Simulation summary

Formula & Case & Functional & Remark & ⟨ICOHP⟩ of intact Si–Si back bonds, before modification, surface Si sites taking up 1 added Cl [eV] & Post-modification mean ICOHP of surviving Si-Si back bonds at surface Si bonded to 1 added Cl [eV] \\
\hline
Si(111), with one H on each top Si atom, after replacing 0.9 H per nm² by Cl & 1.15 nm² cell & r2SCAN+rVV10 & from a provisional projection & -5.55 & -5.57 \\